DFT results

Q: What does r2SCAN give for the (10-10) surface of epsilon-Fe2N [P-31m] (ending in Fe2N over Fe2N and Fe2N)?
A: The surface energy is 1.61 J/m².

Q: What does r2SCAN give for the (001) surface of CePtAl2 [Cmcm] (ending in Al over CePt)?
A: The surface energy is 1.48 J/m².

Task: estimate the r2SCAN result for full-Heusler LuNi<sub>2</sub>Sn(110) surface (outermost layer LuNi<sub>2</sub>Sn, subsurface LuNi<sub>2</sub>Sn).
Answer: surface energy 1.27 J/m²

Task: estimate the r2SCAN result for Ba<sub>2</sub>Ga<sub>2</sub>SiO<sub>7</sub>(001) surface [P2<sub>1</sub>, monoclinic] (outermost layer BaO, subsurface GaO).
Answer: surface energy 1.23 J/m²

Task: estimate the r2SCAN result for the (10-10) surface of EuCo2Al9 [P6/mmm] (ending in half a plane of EuAl over 2 Al).
Answer: surface energy 1.43 J/m²

Task: estimate the r2SCAN result for Ag<sub>3</sub>SeF<sub>2</sub>(010) surface [Immm, orthorhombic] (outermost layer Ag<sub>3</sub>SeF<sub>2</sub>, subsurface Ag<sub>3</sub>SeF<sub>2</sub>).
Answer: surface energy 0.31 J/m²

Task: estimate the r2SCAN result for the (011) surface of Nb3B4 [Immm] (ending in half a plane of Nb over Nb and B).
Answer: surface energy 3.86 J/m²

Q: What does r2SCAN give for Ca<sub>4</sub>AuSn<sub>3</sub>(100) surface [P4/mmm, tetragonal] (outermost layer half a plane of Ca, subsurface AuSn<sub>3</sub>)?
A: The surface energy is 1.00 J/m².

Q: What does r2SCAN give for 2H-ZnS(10-10) surface (outermost layer ZnS, subsurface ZnS)?
A: The surface energy is 0.50 J/m².

Q: What does r2SCAN give for CaNb<sub>3</sub>O<sub>8</sub>(010) surface [Cm, monoclinic] (outermost layer CaNb<sub>3</sub>O<sub>8</sub>, subsurface CaNb<sub>3</sub>O<sub>8</sub>)?
A: The surface energy is 0.75 J/m².

Q: What does r2SCAN give for α-NaNH<sub>2</sub>(101) surface (outermost layer H, subsurface Na)?
A: The surface energy is 0.14 J/m².

Task: estimate the r2SCAN result for KAsF<sub>6</sub>(10-11) surface [R-3, rhombohedral] (outermost layer half a plane of K, subsurface F).
Answer: surface energy 0.25 J/m²

Task: estimate the r2SCAN result for Ag<sub>8</sub>SnSe<sub>6</sub>(110) surface [Pmn2<sub>1</sub>, orthorhombic] (outermost layer Se, subsurface Ag, Ag and Ag).
Answer: surface energy 0.25 J/m²

Q: What does r2SCAN give for Cu<sub>3</sub>VTe<sub>3</sub>S(11-20) surface [R3m, rhombohedral] (outermost layer Te (out of CuTe), subsurface Cu (out of CuTe) and CuVTeS)?
A: The surface energy is 0.59 J/m².

Q: What does r²SCAN+rVV10 give for Eu<sub>3</sub>Al<sub>2</sub>As<sub>4</sub>(10-1) surface [C2/c, monoclinic] (outermost layer Al, subsurface EuAs)?
A: The surface energy is 0.72 J/m².

Task: estimate the r2SCAN result for the (001) surface of Y2Rh2In3 [C2/m] (ending in In over Y).
Answer: surface energy 1.26 J/m²

Q: What does r2SCAN give for the (01-12) surface of Zr3Ru4In [R-3m] (ending in half a plane of Zr over 2 Ru)?
A: The surface energy is 2.45 J/m².

Q: What does r2SCAN give for GdCuO<sub>2</sub>(01-15) surface [R-3m, rhombohedral] (outermost layer half a plane of Cu, subsurface GdO<sub>2</sub>)?
A: The surface energy is 1.08 J/m².

Q: What does r2SCAN give for BaSi<sub>2</sub>(10-11) surface [P6/mmm, hexagonal] (outermost layer Si, subsurface Ba)?
A: The surface energy is 0.41 J/m².

Q: What does r2SCAN give for LaNi<sub>2</sub>Al<sub>5</sub>(103) surface [Immm, orthorhombic] (outermost layer Ni, subsurface LaAl<sub>5</sub>)?
A: The surface energy is 1.44 J/m².

Task: estimate the r2SCAN result for the (10-10) surface of TiS [P63/mmc] (ending in S over 2 Ti).
Answer: surface energy 1.17 J/m²

Q: What does r²SCAN+U give for the (100) surface of Na3CoO3 [P-1] (ending in Na over Na and 2 O)?
A: The surface energy is 0.56 J/m².

Task: estimate the r2SCAN result for Sr<sub>6</sub>Ga<sub>5</sub>N(0001) surface [R-3c, rhombohedral] (outermost layer half a plane of Ga, subsurface 3 Sr).
Answer: surface energy 0.94 J/m²

Q: What does r2SCAN give for Gd<sub>2</sub>Au<sub>5</sub>Al<sub>10</sub>Si<sub>2</sub>(105) surface [I4/mmm, tetragonal] (outermost layer Gd, subsurface Al)?
A: The surface energy is 1.18 J/m².